First-principles data

amorphous phase of In-Ga-Zn-O with 5:1:6 cation stoichiometry, O atom (bonded to 2 In and 2 Zn; 3.35 Å from the defect) at interstitial H (charge +1; as a hydroxyl; nearest metals Zn at 2.4 Å, Zn at 2.4 Å, In at 2.6 Å, Ga at 2.7 Å and In at 2.9 Å); r2SCAN (remark: such values missed their lab check; a learned potential made the glass); ¹⁷O quadrupole coupling constant (C_Q): 3.02 MHz; electric field gradient asymmetry parameter: 0.45
amorphous phase of In-Ga-Zn-O with 2:1:3 cation stoichiometry, O atom (bonded to 2 In, 1 Ga and 1 Zn; 3.06 Å from the defect) at an O vacancy (charge 0; the missing O was bonded to 2 In and 1 Zn; nearest metals In at 2.0 Å, Zn at 2.3 Å, In at 2.6 Å, Zn at 2.6 Å and In at 3.0 Å); r2SCAN (remark: such values missed their lab check; a learned potential made the glass; it may ionize in a larger cell); ¹⁷O quadrupole coupling constant (C_Q): 2.30 MHz; electric field gradient asymmetry parameter: 0.64
amorphous phase of In-Ga-Zn-O with 1:1:4 cation stoichiometry, O atom (bonded to 4 Zn; 2.97 Å from the defect) at interstitial H (charge -1; as a hydroxyl; nearest metals Zn at 2.5 Å, Zn at 2.5 Å, Zn at 2.5 Å, Zn at 2.8 Å and Ga at 3.2 Å); r2SCAN (remark: such values missed their lab check; a learned potential made the glass; it may ionize in a larger cell; metals trap two of the electrons, and in HSE06 such forms are almost never as stable as charge +1); ¹⁷O quadrupole coupling constant (C_Q): 3.53 MHz; electric field gradient asymmetry parameter: 0.76
amorphous phase of In-Ga-Zn-O with 10:1:1 cation stoichiometry, O atom (bonded to 2 In and 2 Zn; 3.53 Å from the defect) at an O vacancy with one H 2.1 Å away (charge -1; as H on metal; the missing O was bonded to 3 In and 1 Zn; the metals nearest to the vacant site are In at 1.6 Å, In at 1.8 Å, Zn at 2.4 Å, In at 2.8 Å and In at 3.5 Å); r2SCAN (remark: such values missed their lab check; a learned potential made the glass; it may ionize in a larger cell; metals trap two of the electrons, and in HSE06 such forms are almost never as stable as charge +1); ¹⁷O quadrupole coupling constant (C_Q): 1.19 MHz; electric field gradient asymmetry parameter: 0.73
a-In-Zn-O (cation ratio In:Zn = 5:1), O atom (bonded to 2 In and 2 Zn; 3.73 Å from the defect) at interstitial H (charge -1; as a hydroxyl; nearest metals Zn at 2.5 Å, In at 2.6 Å, In at 2.9 Å, In at 2.9 Å and In at 3.0 Å); r2SCAN (remark: such values missed their lab check; a learned potential made the glass; it may ionize in a larger cell; metals trap two of the electrons, and in HSE06 such forms are almost never as stable as charge +1); ¹⁷O quadrupole coupling constant (C_Q): 2.54 MHz; electric field gradient asymmetry parameter: 0.24
a-In-Zn-O (cation ratio In:Zn = 1:3), O atom (bonded to 4 Zn; 3.70 Å from the defect) at an O vacancy holding one H (charge -1; as H on metal; the missing O was bonded to 2 In and 2 Zn; nearest metals Zn at 2.1 Å, In at 2.2 Å, In at 2.3 Å, Zn at 2.8 Å and Zn at 3.0 Å); HSE06 on r²SCAN geometries (remark: such values missed their lab check; a learned potential made the glass; it may ionize in a larger cell; metals trap two of the electrons, and in HSE06 such forms are almost never as stable as charge +1); ¹⁷O quadrupole coupling constant (C_Q): -1.40 MHz
a-Ga-Zn-O (cation ratio Ga:Zn = 1:1), O atom (bonded to 1 Ga and 2 Zn; 3.36 Å from the defect) at an O vacancy holding two H (charge 0; as two H on metals; the missing O was bonded to 2 Ga and 1 Zn; nearest metals Ga at 1.7 Å, Ga at 2.9 Å, Ga at 3.1 Å, Zn at 3.6 Å and Ga at 3.7 Å); LAK on r²SCAN geometries (remark: such values missed their lab check; a learned potential made the glass; includes a lasting rearrangement of the glass); ¹⁷O quadrupole coupling constant (C_Q): 4.76 MHz
a-Ga-Zn-O (cation ratio Ga:Zn = 2:1), O atom (neighbours Ga at 1.82 Å (which has 4 O), Ga at 1.92 Å (5 O), Ga at 1.94 Å (4 O); 2.7 Å from the defect) at an O vacancy (charge 0; the missing O was bonded to 2 Ga and 1 Zn; nearest metals Zn at 1.5 Å, Ga at 1.6 Å, Ga at 1.8 Å, Ga at 3.1 Å and Ga at 3.3 Å); r2SCAN (remark: such values missed their lab check; a learned potential made the glass); ¹⁷O quadrupole coupling constant (C_Q): 4.65 MHz; electric field gradient asymmetry parameter: 0.71
a-InGaZnO4 (cooling rate 270 K/ps), O atom (bonded to 2 Ga and 1 Zn; 3.15 Å from the defect) at an O vacancy with one H 3.5 Å away (charge -1; as H on metal; the missing O was bonded to 1 In and 3 Zn; the metals nearest to the vacant site are In at 1.6 Å, In at 1.8 Å, Zn at 2.0 Å, Zn at 3.6 Å and In at 3.9 Å); r2SCAN (remark: such values missed their lab check; a learned potential made the glass; metals trap two of the electrons, and in HSE06 such forms are almost never as stable as charge +1; includes a lasting rearrangement of the glass); ¹⁷O quadrupole coupling constant (C_Q): 5.60 MHz; electric field gradient asymmetry parameter: 0.63
a-In-Ga-O (cation ratio In:Ga = 2:1), O atom (bonded to 2 In and 1 Ga; 2.50 Å from the defect) at an O vacancy holding one H (charge -1; as H on metal; the missing O was bonded to 2 In and 1 Ga; nearest metals Ga at 1.9 Å, In at 2.1 Å, In at 2.3 Å, In at 3.2 Å and Ga at 3.3 Å); HSE06 on r²SCAN geometries (remark: such values missed their lab check; a learned potential made the glass; metals trap two of the electrons, and in HSE06 such forms are almost never as stable as charge +1; the sign means little, as η is near 1); ¹⁷O quadrupole coupling constant (C_Q): 3.42 MHz
a-Ga-Zn-O (cation ratio Ga:Zn = 5:1), O atom (bonded to 2 Ga and 1 Zn; 3.47 Å from the defect) at an O vacancy (charge 0; the missing O was bonded to 3 Ga; nearest metals Ga at 1.6 Å, Ga at 1.7 Å, Ga at 2.3 Å, Ga at 3.2 Å and Ga at 3.3 Å); HSE06 on r²SCAN geometries (remark: such values missed their lab check; a learned potential made the glass; includes a lasting rearrangement of the glass; the sign means little, as η is near 1); ¹⁷O quadrupole coupling constant (C_Q): -4.40 MHz
amorphous phase of In-Ga-Zn-O with 1:4:1 cation stoichiometry, O atom (bonded to 1 In and 2 Ga; 2.69 Å from the defect) at an O vacancy holding two H (charge +2; as one H on metal and a hydroxyl; the missing O was bonded to 1 In, 1 Ga and 1 Zn; nearest metals Ga at 2.1 Å, Zn at 2.2 Å, In at 2.7 Å, Ga at 2.8 Å and Zn at 3.1 Å); r2SCAN (remark: such values missed their lab check; a learned potential made the glass); ¹⁷O quadrupole coupling constant (C_Q): 5.95 MHz; electric field gradient asymmetry parameter: 0.21
amorphous In-Ga-Zn oxide (In:Ga:Zn = 1:1:2), O atom (bonded to 1 In, 1 Ga and 1 Zn; 3.01 Å from the defect) at interstitial H (charge -1; as H on metal; nearest metals Zn at 1.7 Å, Ga at 1.7 Å, Zn at 2.6 Å, Ga at 3.2 Å and In at 3.3 Å); HSE06 on r²SCAN geometries (remark: such values missed their lab check; a learned potential made the glass; usually not the lowest form at this charge; includes a lasting rearrangement of the glass); ¹⁷O quadrupole coupling constant (C_Q): 5.16 MHz
a-In-Zn-O (cation ratio In:Zn = 1:1), O atom (bonded to 1 In and 3 Zn at 1.99 to 2.18 Å), no defects, quench #6; r²SCAN with semicore states (remark: such values missed their lab check; a learned potential made the glass); ¹⁷O quadrupole coupling constant (C_Q): 3.33 MHz
amorphous phase of In-Ga-Zn-O with 1:2:1 cation stoichiometry, O atom (bonded to 1 In and 2 Ga; 3.15 Å from the defect) at an O vacancy holding one H (charge +1; as H on metal; the missing O was bonded to 1 In, 1 Ga and 1 Zn; nearest metals Zn at 2.0 Å, Ga at 2.0 Å, In at 2.9 Å, Ga at 3.1 Å and Ga at 3.2 Å); HSE06 on r²SCAN geometries (remark: such values missed their lab check; a learned potential made the glass); ¹⁷O quadrupole coupling constant (C_Q): 6.67 MHz
a-In-Zn-O (cation ratio In:Zn = 1:5), O atom (bonded to 1 In and 2 Zn; 1.76 Å from the defect) at interstitial H (charge +1; as a hydroxyl; nearest metals Zn at 2.2 Å, Zn at 2.4 Å, Zn at 2.4 Å, Zn at 2.7 Å and In at 2.7 Å); HSE06 on r²SCAN geometries (remark: such values missed their lab check; a learned potential made the glass; includes a lasting rearrangement of the glass); ¹⁷O quadrupole coupling constant (C_Q): 4.05 MHz